Simulation summary

initially bare Ge(100), with buckled dimers (p(2×2)), then modified (added Br: 4.7 per nm²), recoil ejection of Br from the surface, kick along the outward normal to the Br atom, which has 1 Br-Ge bond to the surface and is outermost, 1.28 nm² cell at 0 K, one trajectory after a recoil of 3.774 eV by r2SCAN molecular dynamics => normal kinetic energy of the Br atom at 17.5 fs 3.03 eV, normal kinetic energy of the Br atom at 39.27 fs 1.97 eV, normal kinetic energy of the Br atom at 66.81 fs 1.16 eV, normal kinetic energy of the Br atom at 101.7 fs 0.72 eV, normal kinetic energy of the Br atom at 137.7 fs 0.54 eV